Calculated properties

compound & space group & case & theory & lowest optical phonon at the zone centre (negative if imaginary) [cm⁻¹] \\
\hline
1T-MnSe$_{2}$ & - & (0001) biaxial strain, ε = +2.25% & r²SCAN+rVV10 & 136.4 \\
orthorhombic K$_{3}$F$_{2}$Br & Immm & uniaxial ε_[100] = +4.5%, ε$_{⊥}$ = 0 & HSE06 & 43.52 \\
rock-salt TaC & Fm$\bar{3}$m & (110) biaxial strain, ε = -0.5% & AM05 & 571.2 \\
trigonal Ga$_{4}$NP$_{2}$Sb & P3m1 & under uniaxial strain of +2% in the [1$\bar{1}$00] direction & r2SCAN & 47.13 \\